Calculated properties

compound  symmetry  system  method  remark  density of states effective mass for electrons mde with the HSE06 hybrid functional [m₀]
monoclinic molybdenum oxytrifluoride (MoOF3)  P2_1/c  carriers: electrons  HSE06 with spin-orbit coupling where it matters, at 300 K  without spin-orbit coupling  10.88
monoclinic In3SbTe3  Cm  carriers: electrons  HSE06 with spin-orbit coupling where it matters, at 300 K  -  0.10